[DFT (r2SCAN)] PaRhIn5 [P4/mmm]: nearest neighbours (Rh–In) = 2.76 Å, nearest neighbours (In–In) = 2.94 Å, nearest neighbours (Pa–In) = 3.24 Å
[r2SCAN+rVV10] Pa2Se2S [R-3m]: nearest neighbours (Pa–S) = 2.74 Å, nearest neighbours (Pa–Se) = 2.83 Å
[DFT (r2SCAN)] Ni4Rh [I4/m]: nearest neighbours (Ni–Ni) = 2.47 Å, nearest neighbours (Ni–Rh) = 2.52 Å
[DFT (r2SCAN)] Mg4AgAu2 [R-3m]: nearest neighbours (Mg–Au) = 2.73 Å, nearest neighbours (Mg–Ag) = 2.83 Å